Simulation summary

compound; space group; case; functional; result
Ti3Mo2; -; (0001) film, about 9 Å thick ({111} on the underlying cubic axes); PBEsol+SOC; work function Φ 3.77 eV
SrTcO3; -; (110) film, about 10 Å thick (on the ordered crystal's own axes), with Se for the outermost O; PBEsol; VBM depth below vacuum 4.39 eV
Ga2SSe2; Cc; -; B3LYP; "theoretical widest DOS gap near the Fermi level EF 2.826 eV; theoretical energy of the lowest unoccupied state relative to the highest occupied state 2.826 eV"
Ir5MoV4; P4/mmm; (110) facet, 5.8 Å film; PBEsol; surface energy per unit area 3.42 J/m2